transition-state theory on optB88-vdW//r2SCAN+rVV10 predicts that the reaction MoOCl4 → MoOCl3* + Cl* on aminated m-HfO2(001) with 3.8 bridging NH2/nm² and 3.8 bridging OH/nm² (1.06 nm² cell, gas at 10 Pa) (remark: r2SCAN+rVV10 missed its lab check on sticking probabilities; the saddle may be that of another motion; the slab has a lower form) has a log10 of the rate constant of the reaction from the adsorbed state in s⁻¹ (250 °C) of 11.6.